Calculated properties

Compound & Space group & Case & Theory & Remark & Result \\
\hline
diamond-cubic Ge & Fd$\bar{3}$m & Al$_{Ge}$-S$_{Ge}$, at the measured lattice, charge 0, spin 1/2, about C3v symmetry, nucleus: Ge with 3 Ge at 2.45 to 2.46 Å and 1 S at 2.51 Å, with the most spin, mean of 3 alike & DD-PBE0 on HSE06 geometries & the cell is far too small for this state; sensitive to the k-mesh & net spin within the atom's Voronoi cell 0.100 electrons \\
OH-terminated α-cristobalite SiO$_2$(101) with 4.9 OH nm⁻² as single silanols & - & reaction O-SnI3* + H2O → O-SnI2(OH)* + HI (co-reactant's ligand exchange; following O-H* + SnI4 → O-SnI3* + HI; the grafted Sn is bonded to one O of the surface), computational cell spanning 1.63 nm^2 & transition-state theory on r2SCAN+rVV10 & this method missed its lab check on barriers; the products lie above the transition state; the saddle may be that of another motion & log10 reaction rate (s⁻¹ per free site, from the gas, 1 Torr, 100 °C) -2.8; log10 reaction rate (s⁻¹ per free site, from the gas, 1 Torr, 200 °C) -2.2; log10 reaction rate (s⁻¹ per free site, from the gas, 1 Torr, 300 °C) -1.7; log10 reaction rate (s⁻¹ per free site, from the gas, 1 Torr, 400 °C) -1.4; log10 surface reaction rate constant (s⁻¹, from the adsorbed state, 100 °C) -2.2; log10 surface reaction rate constant (s⁻¹, from the adsorbed state, 200 °C) 0.7 \\
SiH$_4$* → SiH$_3$* + H* on I-precovered, Si-terminated TaSi$_2$(10$\bar{1}$2) (6.5 I/nm²) & - & periodic surface cell of 1.53 square nanometres & rev-vdW-DF2 & this method missed its lab check on clean surfaces' barriers; the barrier may be far too high, as the path may not begin at the reactant's lowest pose; the surface itself rearranges; the layer rearranges into a higher form than its reference, and a lower one may exist; the search may have missed a lower arrangement of the layer; getting through the layer probably has a higher barrier; it binds differently on the clean surface & transition-state destabilization relative to the clean surface, both energies referenced to the gas (positive = less stable) 1.64 eV \\
additional C atom in a-Ru$_{80}$P$_{20}$ & - & in one cell, at the highest saddle of the easiest endless path, with nearby atoms Ru 1.87, Ru 1.88, Ru 2.03, Ru 2.05 Å away & DFT-r2SCAN & a learned potential made the glass; no mode is imaginary here, as the unstable one also moves the host & lowest of the three C vibrational frequencies with host atoms fixed 325 cm^-1; C local vibrational mode (LVM) frequency (middle of three, fixed host) 424 cm^-1; highest of the three local vibrational mode (LVM) frequencies of C in the frozen host 928 cm^-1 \\
cubic MgSe$_8$Zn$_7$ & F$\bar{4}$3m & Re$_{Zn}$, ordered alloy, Wyckoff position 4b, coordinated by 4 Se at an average distance of 2.47 Å & DFT-HSE06 & spin-orbit coupling matters here, and is left out; less sure for a partly filled d or f shell; a charge may not be stable; the host's gap may be too narrow & (+3/+2) triple donor level above the valence band 0.05 eV; (+3/+2) triple donor level below the conduction band 2.45 eV \\
free-standing HfO$_2$ slab (parent phase: tetragonal P42/nmc, orientation: (101), cation layers: 6) & - & indexed on a 3.6 × 3.6 × 5.2 Å cell, with 2 H2O taken up on each face, doped with 1 Ti for Hf per 45 Å² cell, dopants in the outermost cation layer at the face with the lower vacuum level before doping & LDA on r2SCAN+rVV10 geometries & the same calculation in r2SCAN+rVV10 missed its lab check; includes the doped film's leaving its phase & E$_{seg}$ (vs. middle of the film, negative = favorable) -0.200 eV per Ti \\
Pbcn ZrO$_2$ (100) slab in vacuum (6 cation layers) & - & Miller indices referred to a 5.0 × 5.6 × 5.2 Å cell, 1 HF adsorbed per 29 Å² surface cell on each side & one-shot HSE06 on r2SCAN+rVV10 orbitals and geometries & this method missed its lab check; the Pbcn crystal isn't quite a minimum; sensitive to the arrangement of H; the k-mesh can miss a band edge & ionization energy from the bulk VBM averaged over both surfaces 9.22 eV \\
wurtzite OZn & - & Bi$_{Zn}$, charge +2, spin 1/2, about C3v symmetry, nucleus: Zn with 4 O at 1.93 to 2.08 Å, 2.08 Å from the atom with the most spin, mean of 3 alike & PBEsol on HSE06 geometries & another electronic state than HSE06's; not a gapped ground state in this method; the isotropic part lacks core polarization & ⁶⁷Zn isotropic hyperfine interaction A$_{iso}$ -2.24 MHz; ⁶⁷Zn anisotropic hyperfine constant b (A∥ = a + 2b) 0.19 MHz \\
monolayer MoS2, with one top S in 16 missing & - & etch step CH3Cl(g) → CH3 (near the surface, with no covalent bond to it) + Cl (on 3 Mo) (CH3Cl breaking its C-Cl bond), 1.40 nm² cell & transition-state theory on rev-vdW-DF2//r2SCAN+rVV10 & not checked against measurements & log10 reaction rate (s⁻¹ per free site, from gas, 1 Torr, 25 °C) -3.9; log10 reaction rate (s⁻¹ per free site, from gas, 1 Torr, 250 °C) -1.2; log10 reaction rate (s⁻¹ per free site, from gas, 1 Torr, 600 °C) 0.5; log10 of the elementary-step rate constant in s⁻¹ from the adsorbed state at T = 25 °C 0.9; log10 of the elementary-step rate constant in s⁻¹ from the adsorbed state at T = 250 °C 5.2; log10 of the elementary-step rate constant in s⁻¹ from the adsorbed state at T = 600 °C 7.5 \\
anatase TiO2 & I41/amd & Co on Ti's site, net spin 3 μB at charge 0 and 4 μB at charge -1, in a metastable form at charge 0 & HISS + one-dimensional multiphonon theory with HSE06 coupling & the same atoms are lower as another defect; the carrier changes its orbital on the way; the host also self-traps holes; from an extrapolated curve; such values missed their lab check badly, and real capture can be far faster & hole capture cross-section σ$_p$ at 300 K via direct multiphonon emission, defect charge q = -1 before capture 5.5e-15 cm² \\
non-crystalline In–Ga–Zn oxide with [In]:[Ga]:[Zn] = 3:1:1 & - & In atom (bonded to 6 O; 3.66 Å from the defect) at an O vacancy with one H 2.9 Å away (charge -1; as H on metal; the missing O was bonded to 2 In, 1 Ga and 1 Zn; the metals nearest to the vacant site are Ga at 1.4 Å, In at 2.0 Å, In at 2.2 Å, Zn at 2.4 Å and Ga at 3.2 Å) & DFT-r2SCAN & such values missed their lab check, which had only other elements; a learned potential made the glass; the structure isn't a minimum in HSE06; it may ionize in a larger cell; metals trap two of the electrons, and in HSE06 such forms are almost never as stable as charge +1 & ¹¹⁵In quadrupolar coupling constant C_Q 257 MHz; η (EFG) 0.56 \\
rhombohedral FOY & - & Cd$_{Y}$ & DD-RSH-CAM & - & minimum Cd–O interatomic distance in charge state +1 2.13 Å; cadmium displacement from the lattice site in the +1 charge state 0.43 Å; minimum Cd–O interatomic distance in charge state -3 2.46 Å; cadmium displacement from the lattice site in the -3 charge state 0.41 Å; minimum Cd–O interatomic distance in charge state -4 2.47 Å; cadmium displacement from the lattice site in the -4 charge state 0.52 Å \\
hydroxylated α-Al$_2$O$_3$(0001) surface with 5.1 terminal and 5.1 bridging OH groups per nm² & - & Hf atom (bonded to 4 Cl, and to 2 O of the surface) of intact adsorbed HfCl4, areal coverage of 0.73 per square nanometer & r2SCAN on r2SCAN+rVV10 geometries & a bond of the surface opens & Bader atomic charge q(Hf) in the electronic ground state 2.49 e; Bader charge on Hf in the core-hole state, including the charge of the hole 2.51 e; core-hole-induced increase in the adsorbate's Bader electron count (overestimates CT) 0.24 \\
HfO$_2$(001) (monoclinic, fluorinated, bridging F: 7.6 nm⁻²) & - & Ti atom (bonded to 4 Cl, and to O of the surface) of intact adsorbed TiCl4, areal coverage of 0.95 per square nanometer & r2SCAN ΔSCF on r2SCAN+rVV10 geometries & not checked against measurements; one of several forms of this termination; the surface is metastable, as it has a lower form; less sure for a transition metal in a compound & initial-state term of ΔE$_B$(Ti 2p3/2) relative to Ti attached to 4 Cl in TiCl$_4$ gas 0.33 eV \\
metathesis reaction W(CH$_3$)$_3$Cl$_3$ + Al(CH$_3$)$_3$ → W(CH$_3$)$_4$Cl$_2$ + Al(CH$_3$)$_2$Cl in the gas phase & - & - & transition-state theory with Eckart tunneling on r2SCAN-D4//ωB97X-D3(BJ) & not checked against measurements; overstated, as the saddle lies below the reactants & base-10 logarithm of the limiting high-pressure rate constant k$_∞$ in cm³ molecule⁻¹ s⁻¹ at 100 °C -12.3; base-10 logarithm of the limiting high-pressure rate constant k$_∞$ in cm³ molecule⁻¹ s⁻¹ at 200 °C -13.1; base-10 logarithm of the limiting high-pressure rate constant k$_∞$ in cm³ molecule⁻¹ s⁻¹ at 300 °C -13.6; base-10 logarithm of the limiting high-pressure rate constant k$_∞$ in cm³ molecule⁻¹ s⁻¹ at 400 °C -13.9 \\
cubic BN & F$\bar{4}$3m & C$_{N}$-V$_{B}$, charge -1, spin 1/2, about Cs symmetry, nucleus: B with 4 N at 1.52 to 1.59 Å, 1.52 Å from the atom with the most spin, mean of 2 alike, the lower in isotropic coupling's size of 2 such & r2SCAN on HSE06 geometries & in a test radical the isotropic part was over 25% off the all-electron value & isotropic ¹¹B hyperfine coupling constant -13.2 MHz; ¹¹B anisotropic hyperfine constant b (A∥ = a + 2b) 2.37 MHz \\
aqueous [Sb(H2PO4)2(OH)(H2O)] & - & seesaw, singlet, ligand bound by 2 phosphoryl O, protonated at phosphoryl O ×4; ligand, in any protonation state: phosphate & ωB97M-V/SMD//B3LYP-D4 with no outer waters & - & IAO net charge q(Sb) 1.72 e; average net charge per H$_2$PO$_4$ ligand from IAO population analysis -0.70 e; IAO charge on the water ligand 0.13 e; IAO charge on the hydroxide ligand -0.44 e; IAO charge on the most positive H 0.443 e \\
quartz-type GeO$_2$ & - & Y$_{Ge}$, charge +1, spin 1, about C1 symmetry, nucleus: O with 1 Ge at 1.78 Å, with the most spin & DD-PBE0 on HSE06 geometries & a lower, rearranged state exists; the ground state is unsure & isotropic ¹⁷O hyperfine constant A$_{iso}$ -24.7 MHz; ¹⁷O dipolar hyperfine coupling T (A∥ = a$_{iso}$ + 2T) -68.8 MHz; quadrupolar coupling constant χ of oxygen-17 -14.7 MHz; net spin within the atom's Voronoi cell 0.975 electrons \\
HfO$_4$Zr & Pc & Al$_{Hf}$-Si$_{Hf}$, polar orthorhombic phase, Hf and Zr in alternate (001) planes, charge -1, atom: O with 1 Si at 1.66 Å, 1 Al at 1.88 Å and 1 Zr at 2.28 Å, 1.7 Å from the defect & DFT-r2SCAN & - & ground-state q$_{Bader}$(O) -1.58 e; shift in the QTAIM atomic charge of O from its value in the defect-free crystal -0.26 e \\
the aqueous oxidation of the Si-Ge bond of Si(OH)2-Ge on an edge of a ten-atom cage cut from silicon and capped with H, as on a (100) face, with Si elsewhere (a cluster model of SiGe) by H2O2 & - & 3 further explicit waters, etchant at 1 mol/L, multistep oxidation & ωB97M-V/C-PCM//B3LYP-D4 & this method missed its lab check & ΔG(separated reactants → reactant complex) at 25 °C 20.9 kJ mol⁻¹; free energy of intermediate 1 (adduct) at 25 °C with respect to the separated reactants 69.3 kJ mol⁻¹; G(TS2, 2 H transfers) − G(separated reactants) at 25 °C 78.0 kJ mol⁻¹; relative Gibbs energy of the adduct INT2 (25 °C, separated reactants as zero) 46.6 kJ mol⁻¹; Gibbs energy of the third transition state relative to the separated reactants (Ge-O forms, Si-Ge breaks, O-O breaks and 3 H transfers, 25 °C) 83.4 kJ/mol; Gibbs energy ΔG of the post-reactive complex relative to the reactants at infinite separation (25 °C) -436.5 kJ mol⁻¹ \\
a-GaZnO (Ga:Zn = 5:1) & - & Ga atom (neighbours O at 1.82, 1.84 and 1.90 Å; H at 1.80 Å; nearest metal Ga at 2.70 Å; 1.58 Å from the defect) at an O vacancy holding one H (charge 0; as H on metal; the missing O was bonded to 3 Ga and 1 Zn; nearest metals Ga at 1.6 Å, Ga at 1.9 Å, Ga at 2.0 Å, Zn at 2.6 Å and Ga at 3.5 Å) & DFT-r2SCAN & not checked against measurements; a learned potential made the glass; this method's Ga and In couplings were 30 to 70% too small in two measured radicals; the isotropic part lacks core polarization; this form is never the stable one in HSE06 & isotropic ⁶⁹Ga hyperfine interaction A$_{iso}$ 430 MHz; smallest-magnitude principal value of the ⁶⁹Ga hyperfine tensor 395 MHz; intermediate-magnitude principal value of the ⁶⁹Ga hyperfine tensor 397 MHz; principal value of A(⁶⁹Ga) with the largest magnitude 499 MHz \\
a shorted capacitor of wurtzite Zn0.67Mg0.33O (0001) between Pd(111) electrodes & - & 8 cation planes thick, ordered alloy with zigzag chains of the rarer cation, fcc Pd strained to fit the film, abrupt single-domain model & RPBE on r2SCAN+rVV10 geometries & not checked against measurements; sensitive to spin & out-of-plane E-field in the film (negative if depolarizing) 1.0 MV/cm \\
reaction ScCp3* → ScCp2* + (Cp)* on Al/Sc-terminated Al3Sc(111) precovered with 3.4 C2H5 per nm² & - & periodic surface cell of 2.03 square nanometres & harmonic transition-state theory on r2SCAN+rVV10//rev-vdW-DF2 & the same calculation in rev-vdW-DF2 missed its lab check on clean surfaces' barriers; the layer rearranges into a higher form than its reference, and a lower one may exist; any barrier to entering the layer is left out; only an estimate, as no saddle converged; may be too fast, as any rise to the separated fragments isn't counted & common logarithm of the reaction probability per surface collision from the gas phase at 300 °C, layer blocking not included -0.3 \\
ZrSiO4 & I41/amd & vacancy of O next to a vacancy of O, charge +1, spin 1/2, about C2v symmetry, nucleus: Si with 4 O at 1.63 to 1.65 Å, 5.47 Å from the atom with the most spin, mean of 2 alike & PBEsol on HSE06 geometries & - & net spin within the atom's Voronoi cell 0.003 electrons \\
a-InZnO (In:Zn = 1:3) & - & In atom (bonded to 5 O; 3.26 Å from the defect) at an O vacancy (charge +2; the missing O was bonded to 1 In and 3 Zn; nearest metals Zn at 2.1 Å, Zn at 2.1 Å, In at 2.5 Å, Zn at 2.8 Å and In at 3.3 Å) & LAK on r2SCAN geometries & such values missed their lab check, which had only other elements; a learned potential made the glass & ¹¹⁵In quadrupolar coupling constant C_Q -87 MHz \\
an intermediate of the gas-phase protolysis PtF5I + HI → PtF4I2 + HF & - & triplet, whose only reacting bonds are the old Pt-F and the new H-F & PW6B95-D3(BJ)//ωB97X-D3(BJ) & not checked against measurements; strong spin-orbit coupling is left out & ΔH(298 K) relative to separated reactants -197.7 kJ mol⁻¹ \\
hexagonal La$_2$O$_3$ & P$\bar{3}$m1 & F$_{O}$-Ge$_{La}$, charge -1, spin 1/2, on the O site with 4 La at a mean 2.39 Å, about C1 symmetry, nucleus: O with 1 Ge at 1.93 Å and 3 La at 2.37 to 2.56 Å, 1.93 Å from the atom with the most spin & DFT-HSE06 & this charge is never the stable one & isotropic ¹⁷O hyperfine constant A$_{iso}$ -8.31 MHz; ¹⁷O dipolar hyperfine coupling T (A∥ = a$_{iso}$ + 2T) -10.3 MHz; quadrupolar coupling constant χ of oxygen-17 -2.67 MHz; quadrupole asymmetry parameter 0.45; net spin within the atom's Voronoi cell 0.073 electrons; local s-channel spin population (PAW-sphere projection) 0.001 electrons \\
non-crystalline In–Ga–Zn oxide with [In]:[Ga]:[Zn] = 1:3:6 & - & Zn atom (bonded to 4 O; 2.65 Å from the defect) at interstitial H (charge +1; as a hydroxyl; nearest metals Zn at 2.4 Å, Zn at 2.4 Å, Zn at 2.6 Å, Ga at 2.8 Å and Zn at 2.8 Å) & LAK on r2SCAN geometries & such values missed their lab check; a learned potential made the glass; includes a lasting rearrangement of the glass & electric quadrupole interaction constant C_Q(⁶⁷Zn) -18.4 MHz \\
β-N$_4$Si$_3$ & - & Mg$_{Si}$-P$_{Si}$, charge 0, spin 1/2, about C1 symmetry, nucleus: P with 4 N at 1.57 to 1.69 Å, part of the defect, 3.56 Å from the atom with the most spin & DD-PBE0 on HSE06 geometries & - & net spin within the atom's Voronoi cell 0.001 electrons \\
Se-for-anion substituted Pca21 Hf$_{0.5}$Zr$_{0.5}$O$_2$, 3.12% of the anion sites & - & mechanically free, single SQS configuration Hf$_{16}$Zr$_{16}$O$_{62}$Se$_2$, uniform polarization flip, spacer layers turn polar and polar layers turn into spacers & HSE06 on r2SCAN+rVV10 geometries & - & calculated band-gap energy (at the transition state) 3.43 eV \\
reaction Ru(cymene)(chd)(g) + 43/3 O3(g) → Ru(s) + 16 CO2(g) + 11 H2O(g) & - & chd: 1,3-cyclohexadiene, cymene: p-cymene & ωB97M-V with measured sublimation enthalpies & this method missed its lab check & enthalpy change of the reaction at 298 K -119.59 eV \\
an interstitial N2 molecule in amorphous In-Zn oxide (In:Zn = 1:5) & - & at a site beside a void where it rests at charge 0 as an N2 molecule, with N bonded to no metal, and N bonded to Zn at 2.23 Å, Fermi level at the conduction band minimum, against N2 gas & HISS & a learned potential made the glass; not checked against measurements; without dispersion; one site in one model; includes a lasting rearrangement of the glass & charged-state formation energy (q = 0) 0.92 eV \\